We ran DFT-r2SCAN on Au$_{5}$InSi (P4/mmm, No. 123) and found that its bulk modulus K is 129 GPa.
We ran DFT-r2SCAN on ZrTi$_{5}$N$_{6}$ (C2/m, No. 12) and found that its bulk modulus K is 284 GPa.
We ran r2SCAN, averaged at 300 K, over all directions on Cd2AuAlS4 (I-42m) and found that its direction-averaged hole mass is 2.27 m_0.
When MnFe2CoAl4 (P4/mmm) is calculated with DFT-r2SCAN, the bulk modulus K is 128 GPa.
When a Cs$_{3}$In$_{5}$Cl$_{12}$(3 1 0) slab (Im$\bar{3}$m, No. 229) is calculated with r2SCAN+rVV10 (remark: perhaps lowered by a distortion), the surface energy is 0.14 J m-2.
We ran G₀W₀@r2SCAN on HfS$_{3}$ (P2$_{1}$/m, No. 11) and found that its fast impact-ionisation onset E$_{onset}$ (electrons, G0W0) is 6.5 eV, its theoretical E$_{g}$ (G0W0, as used in the ionization rates) is 2.33 eV, its hole energy at the onset of rapid impact ionization from G₀W₀ is 4.7 eV and its G0W0 electron lifetime at 15 eV above the CBM is 0.63 fs. In the lab, it shows an optical gap of 2.8 eV (ZrSe3 type, optical absorption).
When Nb$_{3}$Mo$_{2}$Ru$_{2}$Ga$_{2}$ (I4/mmm, No. 139) is calculated with DFT-PBEsol, the net magnetic moment μ is 0.00 μB per atom.
We ran DFT-r2SCAN on NiSiTe (Pbca, No. 61) and found that its mass density is 6.67 g cm⁻³, its energy relative to competing phases is 136 meV/atom, its cohesive energy (E$_{coh}$) is 4.05 eV per atom and its density of states at the Fermi level is 0.07 per eV per atom.
We ran r2SCAN+rVV10 on Nb2SiTe4 (P21/c) (temperature: 300) and found that its lattice thermal conductivity along [001] at 300 K obtained by solving the BTE with r2SCAN force constants is 18.14 W/(m·K).
We ran DFT-r2SCAN on Sc2Zr6TiC9 (P-31m) and found that its net magnetic moment μ is 0.00 μB per atom.
When a Cs$_{2}$Zn$_{3}$Te$_{4}$(0 1 0) slab (Ibam, No. 72) is calculated with DFT-r2SCAN, the surface energy is 0.23 J m-2.
When Tb$_{3}$ThC$_{2}$ (R$\bar{3}$m, No. 166) is calculated with vdW-DF-cx, the atomic volume is 22.7 Å^3/atom.